Computed values

## WS<sub>2</sub>:Ta (N_Ta = 10^18 cm⁻³, T<sub>growth</sub> = 650 °C, anion share = 0.3)
r2SCAN results
remark: in holes, at the solubility limit
log₁₀(doping limit/cm⁻³): 20.48

## SnSe:Na (N_Na = 10^18.25 cm⁻³, T<sub>growth</sub> = 310 °C, anion share = 1)
r2SCAN results
remark: in holes, at the solubility limit
log₁₀(doping limit/cm⁻³): 19.96